First-principles data

When hexagonal Mo<sub>2</sub>Cs<sub>3</sub>Br<sub>9</sub> (P6<sub>3</sub>/mmc) is calculated with r2SCAN+U+rVV10, the G is 8 GPa and the Young's modulus is 21 GPa.
We ran r2SCAN+rVV10 on the (110) surface of In2BiAs (I-42d) and found that its γ<sub>surf</sub> is 0.53 J m-2.
When orthorhombic CrGdB<sub>4</sub> (Pbam) is calculated with r2SCAN meta-GGA, the TDDFT absorption depth at 30.4 nm is 25.3 nm, the TDDFT absorption depth at 58.4 nm is 10.1 nm, the 30.4 nm reflectivity calculated with time-dependent DFT is 1.46 % and the 58.4 nm reflectivity calculated with time-dependent DFT is 14.9 %.
When monoclinic GaNaGe<sub>2</sub>O<sub>6</sub> (C2/c) is calculated with r2SCAN meta-GGA, the κ<sub>L</sub> along the highest-κ direction at 300 K (r2SCAN, BTE) is 4.68 W m-1 K-1.
We ran r2SCAN+rVV10 on rhombohedral Ga<sub>4</sub>CdAs<sub>4</sub>Se (R3m) and found that its κ<sub>L</sub> along the highest-κ direction at 300 K (r2SCAN, BTE) is 13.97 W m-1 K-1.
We ran DD-RSH-CAM on orthorhombic Ca<sub>3</sub>Li<sub>4</sub>P<sub>4</sub> (Immm) and found that its theoretical excess of the smallest direct bandgap over the fundamental bandgap at the DD-RSH-CAM level is 0.23 eV.
When rhombohedral Co<sub>3</sub>FeZr<sub>2</sub> (R-3m) is calculated with r2SCAN+DMFT at 600 K with a fixed double counting, paramagnetic, from the conductivity under 0.5 eV, the effective plasma frequency ω<sub>p</sub> from the DMFT optical spectral weight below 0.5 eV is 4.37 eV.
We ran r2SCAN meta-GGA on the tetragonal WCaBa<sub>2</sub>O<sub>6</sub>(001) surface (I4/m) and found that its γ<sub>surf</sub> is 1.08 J m-2.
We ran Boltzmann equation in r2SCAN+rVV10, with Cs's mass set to 39.1 on tetragonal CdLiCsTe<sub>2</sub> (I-4m2) (temperature: 300, mass of: Cs, mass: 39.1) and found that its coherence fraction κ<sub>C</sub>/(κ<sub>P</sub> + κ<sub>C</sub>) at 300 K from r2SCAN BTE calculations with one element's mass modified is 3.00 %, its r2SCAN BTE 4ph share of heat-carrying phonon scattering at T = 300 K with mass substitution on one element is 14.0 %, its κ-weighted median phonon MFP at 300 K with mass substitution on one element (Boltzmann transport, r2SCAN meta-GGA) is 20.3 nm, its BTE-calculated LTC along the a axis at 300 K using r2SCAN with one element assigned a different mass is 1.72 W m-1 K-1, its phonon thermal conductivity along the b axis at T = 300 K from r²SCAN Boltzmann transport calculations with the mass of one atomic species modified is 1.72 W m-1 K-1 and its r²SCAN Boltzmann transport lattice thermal conductivity κ<sub>lat</sub> along c at 300 K with an artificial mass for one element is 0.80 W m-1 K-1.
We ran HSE06 hybrid DFT on AgAlP2Se6 (C2) and found that its theoretical direct gap E<sub>g</sub>^dir is 2.29 eV.
When the (20-1) surface of Ba2Sr2CaTi5O15 (Pm) is calculated with r2SCAN meta-GGA, the γ<sub>surf</sub> is 1.19 J m-2.
When hexagonal UNd<sub>3</sub>O<sub>6</sub>Cl<sub>3</sub> (P6<sub>3</sub>/m) is calculated with HSE06 hybrid DFT (remark: 4f levels left out), the theoretical band gap is 2.98 eV.
We ran r2SCAN+rVV10 on the trigonal Cd<sub>3</sub>Te<sub>2</sub>S(01-13) surface (P3m1) and found that its γ<sub>surf</sub> is 0.42 J m-2.
When SbS2 (P21) is calculated with AMSET without the carriers' screening of phonons (r2SCAN's bands fitted to HSE06's, with spin-orbit coupling), the p-type carrier mobility at 600 K computed with AMSET is 8 cm²/Vs, the maximum p-type power factor at 600 K from AMSET is 4.7 μW/(cm K²), the AMSET thermopower at 600 K for 10¹⁹ cm⁻³ hole doping is 392 uV/K, the dimensionless figure of merit at 600 K, optimized over hole concentration, for an assumed phonon thermal conductivity is 0.24, the hole mobility μ<sub>h</sub> at 600 K along the second-highest-mobility axis (AMSET) is 6 cm²/Vs and the intrinsic hole–polar-phonon scattering rate at 600 K is 227.0 per ps.
We ran r2SCAN+rVV10 on the orthorhombic Ga<sub>2</sub>Ca<sub>5</sub>As<sub>6</sub>(120) surface (Pbam) (remark: perhaps lowered by a distortion) and found that its γ<sub>surf</sub> is 1.00 J m-2.
When V5Te8 (C2/m) is calculated with r2SCAN meta-GGA, the ΔE<sub>f</sub> is -0.56 eV per atom.
When trigonal BaSi<sub>4</sub>O<sub>9</sub> (P321) is calculated with HSE06 hybrid DFT, the theoretical band gap is 6.47 eV.
When orthorhombic Nd<sub>2</sub>S<sub>3</sub> (Pnma) is calculated with r2SCAN meta-GGA, the G is 40 GPa and the Young's modulus is 103 GPa.
We ran the Bethe-Salpeter equation for an X-ray absorption spectrum (on r2SCAN's bands) on SrCuTeF (P4/nmm) and found that its F K-edge XANES first-peak cross section (BSE) is 1.41 Mb.
When Nb5Ir (Cmmm) is calculated with r2SCAN meta-GGA, the mean atomic volume is 17.2 Å³/atom.
We ran Boltzmann equation in r2SCAN, with Cd's mass set to 65.4 on tetragonal Sn<sub>3</sub>Fe<sub>2</sub>CdCu<sub>6</sub>S<sub>12</sub> (I-4) (temperature: 300, mass of: Cd, mass: 65.4) (remark: without scattering by spins) and found that its Tr(κ<sub>ph</sub>)/3 at T = 300 K from the phonon Boltzmann equation at the r2SCAN level, with one atomic species assigned a different mass is 6.08 W m-1 K-1, its maximum directional κ<sub>L</sub> at 300 K from the r2SCAN phonon Boltzmann transport equation with one element's mass modified is 6.43 W m-1 K-1, its smallest principal component of the lattice thermal conductivity tensor at 300 K from the Boltzmann transport equation with r²SCAN and a modified mass for one element is 5.36 W m-1 K-1, its κ<sub>lat</sub> anisotropy ratio (max/min) at 300 K from the r2SCAN phonon BTE with mass substitution on a single element is 1.20, its isotopically pure average lattice thermal conductivity at 300 K (r2SCAN, BTE, one element's mass changed) is 6.12 W m-1 K-1 and its BTE-calculated LTC along the a axis at 300 K using r2SCAN with one element assigned a different mass is 6.43 W m-1 K-1.
We ran Boltzmann equation in r2SCAN on monoclinic IrLa<sub>2</sub>O<sub>6</sub> (P2<sub>1</sub>/c) and found that its ratio of coherence conductivity κ<sub>c</sub> to total lattice thermal conductivity κ<sub>L</sub> at 300 K (BTE with the r2SCAN functional) is 7.21 % and its mean ratio of phonon line width to phonon frequency at 300 K (DFT-BTE, r2SCAN) is 2.48 %.
We ran HSE06 hybrid DFT on CeSiO4 (I41/amd) and found that its theoretical direct gap E<sub>g</sub>^dir is 3.29 eV.
When orthorhombic Ga<sub>3</sub>Sr<sub>2</sub> (Cmcm) is calculated with r2SCAN+rVV10, the B<sub>0</sub> is 41 GPa.
We ran r2SCAN meta-GGA on the orthorhombic RhNi<sub>3</sub>Zr<sub>4</sub>(111) surface (Pmm2) (NSP calculation) and found that its γ<sub>surf</sub> is 1.77 J m-2.
We ran r2SCAN meta-GGA on monoclinic Pr<sub>2</sub>C<sub>2</sub>H (C2/m) and found that its ΔE<sub>f</sub> is -0.42 eV per atom.
We ran r2SCAN meta-GGA on α-Gd and found that its B<sub>0</sub> is 38 GPa. Measurements on it find a bulk modulus of 38.3 GPa.
We ran perturbation theory (r2SCAN) on tetragonal Ba<sub>5</sub>OS<sub>4</sub> (I4) and found that its high-frequency dielectric constant used as input to AMSET is 4.3.
We ran r2SCAN meta-GGA on hexagonal CdMo<sub>2</sub>C (P6<sub>3</sub>/mmc) and found that its crystallographic density D<sub>x</sub> is 9.05 g/cm³, its decomposition energy ΔE<sub>d</sub> (compound minus competing phases) is 155 meV per atom, its cohesive energy per atom is 4.93 eV per atom and its DOS at E<sub>F</sub> is 0.85 per eV per atom.
When the tetragonal AlCd<sub>2</sub>AgTe<sub>4</sub>(102) surface (I-42m) is calculated with r2SCAN+rVV10, the γ<sub>surf</sub> is 0.42 J m-2.
We ran r2SCAN+U with independent particles and r2SCAN+U's gap on CaFe3Ti4O12 (Im-3) and found that its polarization anisotropy of the absorption onset is 0.00 eV, its ε<sub>∞</sub> (IPA) is 6.28, its α at λ = 589 nm is 5.35 per μm and its theoretical maximum solar cell efficiency for a film 50 nm thick is 10.0 %.
When tetragonal Ga<sub>2</sub>Nb<sub>3</sub> (P4/mbm) is calculated with phonons alone in r2SCAN, at 300 K, the electronic mean free path ℓ at T = 300 K calculated with r²SCAN is 10.2 nm.